## reaction of adsorbed MoCl5 with adsorbed H to give adsorbed MoCl4 and adsorbed HCl on Mo(321) pre-covered with 10.8 H atoms per nm², surface cell area 1.11 nm²
r²SCAN+rVV10//rev-vdW-DF2 results
remark: the same calculation in rev-vdW-DF2 missed its lab check on clean surfaces' barriers; the layer rearranges into a higher form than its reference, and a lower one may exist; it may split as it lands; only an estimate, as no saddle converged
activation energy relative to the separately adsorbed reactants: 1.88 eV

## BCl(a) + H(a) → HCl(a) + B(a) on Ru(0001)
RPBE//rev-vdW-DF2 results
remark: only an estimate, as no saddle converged
activation energy relative to the separately adsorbed reactants: 1.95 eV